At the PW6B95-D3(BJ)//ωB97X-D3(BJ) level, the product complex of the gas-phase protolysis Ti(N(CH3)2)4 + HI → Ti(N(CH3)2)3I + HN(CH3)2 (singlet) (remark: not checked against measurements) shows an enthalpy minus the summed enthalpies of the isolated reactants, all at 298 K of -140.4 kJ/mol. At the r2SCAN+rVV10 + spin-orbit coupling level, Mo-substitutional Ga in freestanding ML 2H-MoTe₂ (remark: such values missed their lab check) shows a trap level Et − Ev (1−/2−) of 1.19 eV, a trap depth Ec − Et (1−/2−) of -0.15 eV and an absolute (-1/-2) transition level (vacuum level = 0) of -3.75 eV. According to rev-vdW-DF2//r2SCAN+rVV10, the etch reaction InF3(s) + 2 THF(g) → InF3(THF)2(g) of InF₃ bulk phase in R-3c (remark: only r2SCAN+rVV10 has a lab check's verdict) has an energy of the overall reaction per atom removed of 0.86 eV. According to r2SCAN meta-GGA, palladium monosilicide (101) in Pnma (MnP-type, b < a < c convention, 16.5 Å slab, 1×1-relaxed, 0.85 Å spacing between the planes at the cut, Si outermost on both faces, first-layer Si atom) has an atomic displacement along the outward surface normal from the bulk-truncated position of -0.36 angstrom, an in-plane shift Δr∥ from the bulk lattice site of 1.83 angstrom, a Bader charge of 0.45 e and a minimum Si-Pd distance of 2.451 angstrom. According to rev-vdW-DF2, the transition state for diffusion of F into the Si-terminated hexagonal MoSi2(10-11) surface (end states: most stable surface site and most stable subsurface site down to 2.15 Å, moving atom: the most weakly adsorbed of 7 F per cell (9.8 nm⁻²), others remain adsorbed) (remark: a whole plane shifted sideways, so it may depend on the slab's size; the saddle leads to a state with another adatom moved) has a magnitude of the largest host-atom displacement from all F in the simulation cell of 1.49 angstrom and a substrate distortion energy E_dist per cell from all fluorine atoms combined of 4.46 eV. At the PBE0-D3(BJ) on r2SCAN+rVV10 geometries level, one Kr atom in amorphous phase of Al₂SiO₅ (lowest-energy site in one cell, centered 2.55 Å from the nearest atom of the pristine glass, shortest contact Kr–O 2.78 Å) (remark: not checked against measurements; a learned potential made the glass) shows a solution energy (relative to the free gas, negative if bound) of 0.37 eV. According to harmonic transition-state theory on optB88-vdW//rev-vdW-DF2, the reaction HCHO* → CH₂* + O* on Ru(0001) precovered with 1.3 COD per nm² (1.59 nm² cell, cod: 1,5-cyclooctadiene) (remark: the same calculation in rev-vdW-DF2 missed its lab check on clean surfaces' barriers; any barrier to entering the layer is left out) has a log10 of the unblocked reaction probability per gas-surface encounter at 300 °C (no blocking by the layer) of -0.1. According to r2SCAN meta-GGA, C on O's site next to La on Zr's site in HfZrO4 in Pc (polar orthorhombic phase, Hf and Zr in alternate (001) planes, charge -1, on the O site with 2 Hf at 2.13 to 2.25 Å and 2 Zr at 2.13 to 2.26 Å, atom: C with 1 O at 1.57 Å, 2 Hf at 2.12 to 2.36 Å, 1 Zr at 2.13 Å and 1 La at 2.47 Å, part of the defect) has a ground-state Bader charge of C of -0.98 e. According to r2SCAN meta-GGA, a substitutional titanium impurity at the silicon site complexed with a carbon self-interstitial in 4H-carborundum (minimum-energy configuration at every charge state) (remark: not checked against measurements) has a lowest of the three principal elastic dipole components, charge -1, Fermi level pinned to the VBM (positive = lattice dilation) of 13.2 eV, a middle principal elastic dipole moment at charge -1, Fermi level at VBM (sign convention: positive expands the crystal) of 19.3 eV and a highest principal component of the elastic dipole tensor, P_max (charge state -1, Fermi level at the valence band maximum, positive for expansion of the host) of 41.3 eV. At the HSE06 ΔSCF level, an O atom (bonded to 1 H at 0.97 Å and 3 Hf at 2.18 to 2.33 Å; bonded to the added H; 3.2 Å into the amorphous HfO2 from the interface) at interstitial H (charge +1; 4.0 Å into the amorphous HfO2 from the interface) in a stack of amorphous SiO₂ with an amorphous HfO₂ overlayer (remark: atoms' shifts narrowly missed their lab check; one small model of the interface; includes a wider rearrangement of the stack) shows an O 1s core-level shift with respect to the mean binding energy in the interior of a-HfO₂ without the defect of 2.22 eV. According to ωB97M-V/SMD//B3LYP-D4, the wet-etch step in which acid hydrolysis with H₃O⁺(aq) breaks the B-O bond of B(OH)₂-OSi(OH)₃ (model cluster for borosilicate glass) (4 additional explicit H₂O, etchant at 1 mol L⁻¹, associative reaction path) (remark: this method missed its lab check; probably too high, as the hydronium must stay beside the bond) has a reactant-complex free energy at 25 °C, referenced to the free reactants of 28.4 kJ/mol, a Gibbs free energy of the first transition state (B-O bond formation) relative to the separated reactants at 25 °C of 56.9 kJ/mol, a Gibbs free energy at 25 °C of adduct intermediate Int1 referenced to the infinitely separated reactants of 45.3 kJ/mol, a Gibbs free energy of the second intermediate (adduct) relative to the separated reactants at 25 °C of 61.8 kJ/mol, a ΔG(TS3, B–O cleavage + H transfer) vs. separated reactants at 25 °C of 63.4 kJ/mol and a ΔGPC relative to isolated reactants (T = 25 °C) of 30.9 kJ/mol. According to r2SCAN+rVV10//rev-vdW-DF2, the dissociation of adsorbed Rh(CH₂CHCH₂)(CO)₂ to adsorbed Rh(CO)₂ and CH₂CHCH₂ on the Rh(211) surface with CO preadsorbed at a coverage of 7.5 nm⁻² (supercell area of 1.07 nm²) (remark: the same calculation in rev-vdW-DF2 missed its lab check on clean surfaces' barriers; the layer rearranges into a higher form than its reference, and a lower one may exist; the slab's lower magnetic state isn't used) has a forward activation barrier from the adsorbed reactant of 0.78 eV and a transition-state energy referenced to the vapor-phase reactant of -2.52 eV. According to HSE06 hybrid DFT, H interstitial in 2:3:1 (In:Ga:Zn) amorphous In-Ga-Zn oxide (174-atom supercell, sample 2, EF at the CBM, referenced to ½H₂) (remark: a learned potential made the glass; not checked against measurements) has an E_form at the most stable site (OH beside 2 trapped e⁻, q = -1) of -0.07 eV. At the PBEsol at r2SCAN's lattice level, As on C's site next to interstitial C in C in Fd-3m (charge +2, C1 but nearly Cs symmetry, local vibrational mode: the 3rd highest of 3 found about its light atoms, mostly of atoms other than the defect's C) shows a harmonic frequency ω of 1439 cm^-1. At the r2SCAN on HSE06 geometries level, a substitutional carbon impurity at the aluminum site complexed with a substitutional magnesium impurity at the aluminum site in corundum (aluminium oxide) (charge +3, spin 3/2, about C1 symmetry, nucleus: Mg with 6 O at 1.94 to 2.11 Å, part of the defect, 3.57 Å from the atom with the most spin) (remark: the ground state is unsure; the isotropic part lacks core polarization) shows a ²⁵Mg isotropic hyperfine coupling constant of -0.01 MHz and a ²⁵Mg axial hyperfine parameter b (A∥ = a + 2b) of -0.05 MHz. According to HSE06 hybrid DFT, a substitutional aluminum impurity at the silicon site complexed with a substitutional boron impurity at the silicon site in disilicon dinitride oxide in Cmc2₁ (charge +1, spin 3/2, about C1 symmetry, nucleus: O with 2 Si at 1.60 to 1.64 Å, 4.62 Å from the atom with the most spin) has a Fermi contact hyperfine coupling a_iso of ¹⁷O of -3.90 MHz, a ¹⁷O anisotropic hfi parameter (A∥ − a)/2 of -1.79 MHz, an electric quadrupole interaction constant eQV_zz/h of O-17 of -5.08 MHz, an asymmetry parameter η of 0.25, an integrated spin magnetization in the atom's Voronoi volume of 0.028 electrons and a PAW-sphere s spin population of the atom of 0.002 electrons.